First-principles data

With DFT-r2SCAN, we obtain for Se-doped 3C-SiC (F-43m) with 3.12% of the Si sites substituted (1.5×10²¹ cm⁻³) (periodic array of neutral dopants, at the undoped r2SCAN lattice, site symmetry -43m, no spin-orbit coupling) (remark: not checked against measurements; another form is close in energy, and other methods may prefer it) a retained spectral weight (unfolded band, Fermi surface) of 56 %, a projection of the band onto Se atoms at the Fermi surface of 18 % and a projection of the pristine host band onto the atom the dopant replaces, at the Fermi surface of 2.2 %.